DFT results

* YCuO3 (space group Pbcm), substitutional Hg on the Cu site (Hg_Cu), 1 in every 8 substituted: LDA+U net spin moment of the cell 1 μB, largest spin moment on one atom 0.196 μB
* TiSi4C5 (space group I-4), neutral Ti vacancy, 40-atom cell, from the pure elements: r2SCAN formation energy 6.95 eV
* TaPtSe2Te2 (space group Pm), 2D sheet, 1L nanosheet: LDA (remark: doubtful) work function 4.65 eV
* Mg4CuZn, (100) slab, around 13 angstroms thick, outermost magnesium swapped out for indium: PBEsol work function 4.18 eV
* Ca2La4As3N2 (space group I4/mmm), neutral N monovacancy (V_N), supercell size: 33 atoms: r2SCAN mean outward shift of the defect site's first shell of neighbours 0.064 Å, largest shift of a host atom 0.223 Å
* Sc5IrPt4 (space group P4/mmm), neutral Sc monovacancy (V_Sc) (site 2 of 3), supercell size: 40 atoms: r2SCAN+D3(BJ) density of states within about 0.4 eV of the Fermi level 0.536 states/eV per atom
* YNbAsO (space group P4/nmm), neutral Y antisite on the Nb site (Y_Nb), supercell size: 32 atoms: PBEsol density of states within about 0.4 eV of the Fermi level 0.429 states/eV per atom
* La3Zn2Ga (space group Cmmm), (100) face, film 7.8 angstroms in thickness: HSE06 (remark: doubtful) density of states within about 0.2 eV of the Fermi level 0.578 states/eV per atom
* Y3MnAl3SiGe (space group P-6): LDA volume 18.3 Å³/atom
* Zn6S5Te (space group R3): HISS calculated widest gap near the Fermi level 3.330 eV, calculated gap between filled and empty levels 3.330 eV
* ordered In0.8Ga0.2N (space group I-4), substitutional C on the N site (C_N) (next to 4 In), 1 in every 15 substituted: r2SCAN+D4 (remark: doubtful: the moment doesn't fit the electron count, so bands are partly filled on this k-mesh) calculated gap between filled and empty levels 0.000 eV
* ZrGe (space group Cmcm), neutral C interstitial (C_i), supercell size: 24 atoms: PBEsol density of states within about 0.4 eV of the Fermi level 0.390 states/eV per atom